Simulation summary

γ-GaSe, Bi(Ga) defect (site 1 of 2), 1 out of 14 by r2SCAN+D3(BJ) => substitution energy 2.20 eV
V2Ir3Zn (P4/mmm), Al(Zn) defect, 1 out of 4 by PBEsol => substitution energy -1.22 eV
Nb6CN2 (P312), As(N) defect (site 2 of 2), 1 out of 6 by OFR2 (remark: doubtful: it includes the strain energy of another functional's geometry) => substitution energy 4.82 eV
VNiP (P-62m), Cu(Ni) defect, 1 out of 9 by HSE06 => substitution energy 1.27 eV
Zr3Zn4Se (I4/mcm), Fe(Zn) defect, 1 out of 16 by PBEsol (remark: doubtful) => substitution energy 0.75 eV
Ba2BiNbO6 (I4/m), Zr substituting for Nb, 1 in 4 by LAK (remark: doubtful: it includes the strain energy of another functional's geometry) => substitution energy 0.03 eV
BaIrNiSi2 (I-4m2), Mn(Ir) defect, 1 out of 5 by PET-OMat-S (machine-learned potential) => substitution energy 1.15 eV
SrRhGeSi2 (I4mm), As(Si) defect, 1 out of 10 by r2SCAN+SOC (remark: doubtful: it includes the strain energy of another functional's geometry) => substitution energy -0.28 eV
Pd12In3Sn (P4/mmm), Zn substituting for In (site 1 of 2), 1 in 6 by PBEsol => substitution energy 0.70 eV
YZnGa2 (P4/mmm), Lu(Y) defect, 1 out of 8 by PBEsol => substitution energy 0.13 eV
rhombohedral BiFeO3 (R3c), Cr substituting for Bi, 1 in 8 by r2SCAN+rVV10 => substitution energy -1.18 eV
Ba3Sn2O7 (I4/mmm), Bi substituting for Sn, 1 in 4 by HSE06 => substitution energy 3.05 eV
thortveitite-type In2Si2O7, Hg(In) defect, 1 out of 6 by WC (remark: doubtful: it includes the strain energy of another functional's geometry) => substitution energy 4.38 eV
LaRhNiP2 (Cmme), Co(Ni) defect, 1 out of 6 by PET-OMat-S (machine-learned potential) => substitution energy -0.07 eV
ordered W0.6Mo0.4Ge0.4Si1.6 (C2/m), In(Ge) defect, 1 out of 6 by r2SCAN => substitution energy 1.55 eV
MgTa3B8 (P6/mmm), Ca(Mg) defect, 1 out of 4 by PBEsol => substitution energy -0.69 eV
SrRu2P2 (I4/mmm), Ir(Ru) defect, 1 out of 10 by r2SCAN-L (remark: doubtful: it includes the strain energy of another functional's geometry) => substitution energy 0.04 eV
GeSi2C3 (Cm), B(Si) defect (3-fold site), 1 out of 12 by LDA (remark: doubtful: it includes the strain energy of another functional's geometry) => substitution energy 0.98 eV
KNa2SbCl6 (R3), Cd(Na) defect (site 1 of 2), 1 out of 8 by PBEsol => substitution energy 3.45 eV
GaAl5N5P (R3), B substituting for Al (site 1 of 3), 1 in 10 by r2SCAN => substitution energy 2.00 eV
Ta2GaC MAX phase, Mo(Ta) defect, 1 out of 16 by HSE06 => substitution energy 1.01 eV
B3As2Sb (I-4m2), P substituting for As, 1 in 10 by HSE06 (remark: doubtful: it includes the strain energy of another functional's geometry) => substitution energy -0.50 eV
K2PbZrTe4 (P2/m), Lu(Zr) defect, 1 out of 4 by AM05 (remark: doubtful: it includes the strain energy of another functional's geometry) => substitution energy -0.72 eV
ordered In0.375Ga0.625As0.875Sb0.125 (P1), Al(Ga) defect (site 2 of 5), 1 out of 10 by PET-MAD-S 1.6 (machine-learned potential) => substitution energy -0.33 eV
PtPdSi (Pm), Cu(Pt) defect (site 1 of 3), 1 out of 12 by PBEsol => substitution energy 0.88 eV
CaCu4P2 (R-3m), Pb substituting for Cu (6-fold site), 1 in 16 by MACE-MPA-0 (machine-learned potential) => substitution energy 2.59 eV
YRuGa3 (Pm-3m), In(Ga) defect (10-fold site), 1 out of 18 by r2SCAN => substitution energy 0.61 eV
stannite-type Cu2HgSiTe4, S(Te) defect, 1 out of 16 by WC (remark: doubtful: it includes the strain energy of another functional's geometry) => substitution energy -0.63 eV
LaIn2Sn (P4/mmm), Sr(La) defect, 1 out of 8 by r2SCAN+SOC => substitution energy 0.86 eV
Ag5Cu4 (R3), Cd(Ag) defect (site 1 of 3), 1 out of 20 by r2SCAN+SOC (remark: doubtful: it includes the strain energy of another functional's geometry) => substitution energy -0.19 eV
Cu2ZnSnS4 (Pmn21), Ag(Zn) defect, 1 out of 4 by vdW-DF2 (remark: doubtful: it includes the strain energy of another functional's geometry) => substitution energy 1.40 eV
ordered Cd0.25Hg0.375Zn0.375S (P-4), Al(Zn) defect (site 1 of 2), 1 out of 6 by SevenNet-l3i5 (machine-learned potential) => substitution energy -0.82 eV